Computed values

| Compound | Symmetry | Case | Functional | Minimum eigenvalue of the electron effective mass tensor at the HSE06 level [m0] | Effective mass m* of electrons along the axis of largest mass from the HSE06 hybrid functional [m0] | Electron density-of-states effective mass (HSE06) [m0] | Assured HSE06 electron DOS effective mass [m0] | Electron complexity factor (HSE06) | Assured Fermi surface complexity factor for electrons from HSE06 |
|---|---|---|---|---|---|---|---|---|---|
| HgSnF6 | No. 2 | carriers: electrons | HSE06 | 0.41 | 0.45 | 0.42 | 0.42 | 1 | 1 |